Simulation summary

We ran r²SCAN+rVV10 on cubic ZrN(100) on cubic AlAs(110) and found that its shortest interatomic distance across the interface is 2.76 angstrom and its interface dipole potential step ΔV is -2.48 eV.